DFT results

HSE06 on r2SCAN geometries gives an O atom (neighbours Ga at 1.91 Å (which has 5 O), Zn at 1.92 Å (4 O), In at 2.06 Å (5 O); 2.33 Å from the defect) at interstitial H (charge 0; as H on metal; nearest metals Zn at 1.7 Å, Zn at 1.8 Å, In at 2.9 Å, In at 3.3 Å and In at 3.5 Å) in non-crystalline In–Ga–Zn oxide with [In]:[Ga]:[Zn] = 2:1:2 (remark: a learned potential made the glass; the structure isn't a minimum in HSE06; this form is never the stable one in HSE06) a s-projected atomic spin population (PAW sphere) of 0.007 electrons and a p-projected spin density integrated over the atomic PAW sphere of 0.119 electrons.